{"compound": "ZnN6", "space_group": "C2", "method": "SevenNet-0 (machine-learned potential)", "heat of formation [eV/atom]": 0.3, "measured": "ZnN6 (phase not stated): formation enthalpy 50.8 kcal/mol"}
{"compound": "ordered LaAs0.5Sb0.5", "space_group": "P4/mmm", "method": "DFT-PBEsol", "remark": "without LO-TO splitting", "highest Γ-point phonon frequency [1/cm]": 158}
{"compound": "(0001) Ag8Cu surface", "space_group": "P-31m", "system": "t_film = 13.9 Å", "method": "HSE03", "calculated band-gap energy [eV]": 0.0}
{"compound": "FeB-type hafnium monosilicide", "system": "neutral Hf vacancy, Si-rich environment, 32 atoms per supercell", "method": "DFT-r2SCAN", "formation enthalpy [eV]": 1.9}
{"compound": "Bi3GaO6", "space_group": "P21/c", "method": "DFT-r2SCAN", "calculated band-gap energy [eV]": 2.6}
{"compound": "Ni2As", "space_group": "Fm-3m", "method": "DFT-r2SCAN", "heat of formation [eV/atom]": -0.2}
{"compound": "GaAl2P2Sb", "space_group": "I-4m2", "system": "Hg-on-Ga substitution, 1 out of 5", "method": "DFT-HSE06", "remark": "doubtful: it includes the strain energy of another functional's geometry", "substitution energy [eV]": 1.7}
{"compound": "La2Se3", "space_group": "P21/m", "system": "(110) surface, 11.3 Å film", "method": "DFT-HSE06", "calculated band-gap energy [eV]": 2.0, "measured": "bulk La2Se3 (I-43d): band gap 2.3 eV"}
{"compound": "FeNi3B2", "space_group": "Fmm2", "method": "PET-OMat-S (machine-learned potential)", "Debye temperature Θ_D from the average sound velocity [K]": 564.6}
{"compound": "Pd4Au4Bi", "space_group": "I4/mmm", "system": "(100) surface, 8.7 Å film", "method": "DFT-r2SCAN", "work function Φ [eV]": 4.7}
{"compound": "(10-10) CoPt2Cu surface", "space_group": "R-3m", "system": "t_film = 7.8 Å", "method": "DFT-PBEsol", "specific surface energy [J/m^2]": 2.2}
{"compound": "rock-salt silver fluoride", "method": "rev-vdW-DF2", "density of states within about 0.2 eV of the Fermi energy [states/eV per atom]": 0.627, "avg. Fermi velocity v_F [10⁵ m/s]": 1.791}
{"compound": "(110) Ni2AgCuIn8 surface", "space_group": "P422", "system": "t_film = 4.6 Å", "method": "r2SCAN+rVV10", "specific surface energy [J/m^2]": 0.9}
{"compound": "(100) BaSrGe3 surface", "space_group": "Cmcm", "system": "t_film = 9.7 Å", "method": "r2SCAN+D3(BJ)-ATM", "density of states within about 0.2 eV of the Fermi energy [states/eV per atom]": 0.437}
{"compound": "Ni3In", "space_group": "P63/mmc", "system": "Pd-on-Ni substitution, 1 out of 18", "method": "DFT-PBEsol", "remark": "doubtful", "net μ_spin per cell [μ_B]": 2.863}
{"compound": "Ga5Al3N5P3", "space_group": "P3m1", "system": "Ge-on-Ga substitution (site 4 of 5), 1 out of 15", "method": "r2SCAN+SOC", "density of states within about 0.4 eV of the Fermi energy [states/eV per atom]": 0.094}